DFT results

the gallium arsenide/InAlP (50% In) heterojunction (substrate: GaAs(001)) was studied in HSE06+SOC, where its electron barrier from the first layer into the second equals 0.136 eV, its hole barrier from the first layer into the second equals 0.759 eV, its theoretical first layer's gap equals 1.30 eV and its theoretical second layer's gap equals 2.20 eV. Experiment gives the interface of GaAs with In0.5Al0.5P a conduction band offset of 0.31 eV (In0.5Al0.5P's edge is the higher) and a valence band offset of 0.62 eV (GaAs's edge is the higher).
the gallium arsenide/In0.1875Al0.25Ga0.5625As0.4375P0.5625 heterojunction (substrate: In0.1875Al0.25Ga0.5625As0.4375P0.5625(001)) was studied in HSE06+SOC, where its electron barrier from the first layer into the second equals 0.259 eV, its hole barrier from the first layer into the second equals 0.390 eV, its theoretical first layer's gap equals 1.34 eV and its theoretical second layer's gap equals 1.99 eV.
the AlGaAs (25% Al)/In0.625Al0.125Ga0.25P heterojunction (substrate: GaAs(001)) was studied in HSE06+SOC, where its electron barrier from the first layer into the second equals -0.0588 eV, its hole barrier from the first layer into the second equals 0.352 eV, its theoretical first layer's gap equals 1.62 eV and its theoretical second layer's gap equals 1.92 eV.
Within HSE06+SOC, the InAlAs (50% In)/indium phosphide heterojunction (substrate: In0.5Al0.5As(001)) is found to have an electron barrier from the first layer into the second of -0.222 eV, a hole barrier from the first layer into the second of 0.167 eV, a theoretical first layer's gap of 1.44 eV and a theoretical second layer's gap of 1.39 eV.
Within HSE06+SOC, GaAs0.375Sb0.625/GaAs0.8125Sb0.1875 on InP(001) is found to have an electron barrier from the first layer into the second of -0.287 eV, a hole barrier from the first layer into the second of 0.229 eV, a theoretical first layer's gap of 0.648 eV and a theoretical second layer's gap of 0.590 eV.
Within HSE06+SOC, the Al0.75Ga0.25As0.6875P0.3125/Al0.1875Ga0.8125As0.1875P0.8125 heterojunction (substrate: GaAs(001)) is found to have an electron barrier from the first layer into the second of -0.00595 eV, a hole barrier from the first layer into the second of -0.196 eV, a theoretical first layer's gap of 1.91 eV and a theoretical second layer's gap of 1.71 eV.
Within HSE06+SOC, the InAsP (93.75% P)/In0.625Al0.375P0.6875Sb0.3125 heterojunction (substrate: InAs(110)) is found to have an electron barrier from the first layer into the second of 0.485 eV, a hole barrier from the first layer into the second of -0.405 eV, a theoretical first layer's gap of 0.803 eV and a theoretical second layer's gap of 0.883 eV.
Within HSE06+SOC, the CdSTe (18.75% Te)/HgZnSe (43.75% Hg) heterojunction (substrate: Zn0.125Mg0.875Se(001)) is found to have an electron barrier from the first layer into the second of -0.337 eV, a hole barrier from the first layer into the second of -0.171 eV, a theoretical first layer's gap of 1.48 eV and a theoretical second layer's gap of 0.975 eV.